HSE predicts that an O atom (bonded to 2 Si at 1.65 to 1.68 Å with an angle of 131°; 3.2 Å from the defect's centre; 1.4 Å into the amorphous SiO2 from the Si/SiO2 interface at the channel's upper face) at a Si dangling bond (backed by three Si) (charge 0; spin moment 1 μB; 0.7 Å into the Si from the Si/SiO2 interface at the channel's upper face) in a stack of La-doped HfO₂/SiO₂/Si(001) (remark: one small model of the interface) has an intrinsic-atomic-orbital (IAO) charge of O (ground state) of -0.89 e.

DD-r2SCAN predicts that the N–vacancy pair in Si (in its lowest form at each charge) (remark: the spin is unsure) has a relaxation volume (charge -1, Fermi level at the valence band top) of -40.1 Å³, a relaxation volume (charge -1, Fermi level at the conduction band bottom) of -37.4 Å³, a slope of the formation energy with tensile biaxial strain in the (001) plane (charge -1, Fermi level at the valence band top, minimum over orientations) of 219 meV/%, a slope of the formation energy with tensile biaxial strain in the (001) plane (charge -1, Fermi level at the valence band top, maximum over orientations) of 361 meV/%, a slope of the formation energy with tensile strain under uniaxial stress along [110] (charge -1, Fermi level at the valence band top, minimum over orientations) of 41 meV/% and a slope of the formation energy with tensile strain under uniaxial stress along [110] (charge -1, Fermi level at the valence band top, maximum over orientations) of 297 meV/%.

HSE06-D3(BJ)//r2SCAN+rVV10 gives the reaction O-Mo(NtBu)2(NMe2)* + H → O-Mo(NtBu)2* + HNMe2 (ligand's removal by a hydrogen atom; following O-H* + Mo(NtBu)2(NMe2)2 → O-Mo(NtBu)2(NMe2)* + HNMe2; the grafted Mo is bonded to one O of the surface) on α-cristobalite SiO₂(101) with 4.9 Q3 silanols (single Si-OH) per nm² (1.63 nm² cell) (remark: not checked against measurements) a transition-state energy (relative to the separated reactants) of -0.55 eV, a reverse barrier (from the adsorbed products) of 1.65 eV and an overall barrier (largest rise from any state to a later one, desorption included) of 1.47 eV.

ωB97M-V//PBE0-D3(BJ) gives the gas-phase reaction SbBr3 + HF → SbFBr2 + HBr (remark: not checked against measurements) a reaction enthalpy at 298 K of 22.2 kJ/mol, a Gibbs energy of reaction at 298 K and 1 bar of 18 kJ/mol, a Gibbs energy of reaction at 500 K and 1 bar of 14 kJ/mol and a Gibbs energy of reaction at 700 K and 1 bar of 10 kJ/mol.

HSE06+rVV10 on r2SCAN+rVV10 geometries gives one Ni atom on free-standing monolayer 1H-WS2 with O in place of one S of the upper face (remark: the same calculation in r2SCAN+rVV10 missed its lab check) a binding energy (at its deepest site, against the free atom, positive if bound) of 2.07 eV, an energy relative to the free atom (at the transition state for passing through) of 2.50 eV, an energy relative to an adatom on the pristine sheet (at its deepest site) of 0.01 eV and an energy relative to an adatom on the pristine sheet (at the transition state for passing through) of 4.58 eV.

B2GP-PLYP-D3(BJ)//ωB97X-D3(BJ) gives gaseous Ru(CO) (name: carbonylruthenium) (remark: not checked against measurements) a vertical ionization energy of 7.85 eV, an adiabatic ionization energy of 7.68 eV and a vertical electron affinity of 0.96 eV.

GGA-PBEsol gives wurtzite AlN co-doped with Ca (16.7% of cation sites) and Sn (16.7% of cation sites) (stress-free, one quasi-random Al32Ca8Sn8N48 cell, single domain) (remark: the same calculation in r2SCAN+rVV10 missed its lab check) a piezoelectric constant d33 of 9.1 pm/V, a piezoelectric constant d31 of -4.1 pm/V, a piezoelectric constant d15 of -5.4 pm/V and a piezoelectric constant d33,f of a clamped film (along c) of 5.78 pm/V.

CCSD(T)//PBE0-D3(BJ) predicts that the gas-phase reaction TiCl4(OMe2) → TiCl4 + Me2O (remark: not checked against measurements) has a bond dissociation enthalpy at 298 K of 43.7 kJ/mol.

scalar-relativistic CCSD(T) predicts that a pair of neutral B and Zr atoms in vacuum (lowest electronic state found, relative to the separate atoms) (remark: not checked against measurements) has an interaction energy (0.9 Å apart) of 60.04 eV, an interaction energy (1 Å apart) of 36.05 eV, an interaction energy (1.1 Å apart) of 21.69 eV, an interaction energy (1.2 Å apart) of 12.54 eV, an interaction energy (1.3 Å apart) of 6.858 eV and an interaction energy (1.4 Å apart) of 3.250 eV.

ωB97M-V//ωB97X-D3(BJ) predicts that the gas-phase dissociative ionization e⁻ + WOCl4(NCMe) → WCl4(NCMe) + O⁺ + 2 e⁻ (NCMe: acetonitrile) (remark: not checked against measurements) has a thermochemical threshold energy at 0 K of 19.30 eV.

RPBE//r2SCAN+rVV10 gives the reaction Ge2H6(g) → GeH3* + GeH3* (dissociative adsorption) at the two atoms of one dimer (bare Si and bare Si) on H-passivated Si(001)-2×1, except at the reaction site, with a single subsurface Ge atom just below that site (2.36 nm² cell) (remark: not checked against measurements) an adsorption energy before reaction (negative if bound) of 0.21 eV and a reaction energy (from the separated reactants to the product) of -1.85 eV.

r²SCAN predicts that H interstitial in amorphous Ga-Zn-O (Ga:Zn = 2:1) (168-atom sample no. 5, Fermi level at the conduction band minimum, against ½H2) (remark: a learned potential made the glass; not checked against measurements; includes a lasting rearrangement of the glass) has a formation energy at the most stable site (charge -1, as a hydroxyl beside two trapped electrons) of -0.29 eV.